Simulation summary

Formula  Space group  Method  Remark  Result
BaPd  Cmcm  r²SCAN + SOC  The undoped crystal's own electrons and holes change the coefficient by 10 μV/K or more up to 10²⁰ per cm³ at 300 K, up to 10²¹ at 600 K and up to 10²¹ at 900 K, and the second set's often at heavier doping and lower temperature too. Those values hang on the overlap, and on giving electrons and holes the same relaxation time  undoped conductivity over relaxation time (a, 300 K) 30 ×10¹⁸ per Ω m s; undoped conductivity over relaxation time (a, 600 K) 38 ×10¹⁸ per Ω m s; undoped conductivity over relaxation time (a, 900 K) 50 ×10¹⁸ per Ω m s; undoped conductivity over relaxation time (b, 300 K) 37 ×10¹⁸ per Ω m s; undoped conductivity over relaxation time (b, 600 K) 42 ×10¹⁸ per Ω m s; undoped conductivity over relaxation time (b, 900 K) 50 ×10¹⁸ per Ω m s
AgZnInSe3  Cm  HSE06 + SOC  -  undoped conductivity over relaxation time (600 K) 0.00065 ×10¹⁸ per Ω m s; undoped conductivity over relaxation time (900 K) 0.022 ×10¹⁸ per Ω m s
Ba3Sc2S6  I4/mmm  HSE06 + SOC  -  undoped conductivity over relaxation time (900 K) 3.6e-05 ×10¹⁸ per Ω m s
Sr2Mg2P3  C2/m  HSE06 + SOC  -  undoped conductivity over relaxation time (best conducting, 600 K) 0.00034 ×10¹⁸ per Ω m s; undoped conductivity over relaxation time (best conducting, 900 K) 0.021 ×10¹⁸ per Ω m s; undoped conductivity over relaxation time (second, 600 K) 9.3e-05 ×10¹⁸ per Ω m s; undoped conductivity over relaxation time (second, 900 K) 0.0051 ×10¹⁸ per Ω m s; undoped conductivity over relaxation time (third, 600 K) 3.1e-05 ×10¹⁸ per Ω m s; undoped conductivity over relaxation time (third, 900 K) 0.0016 ×10¹⁸ per Ω m s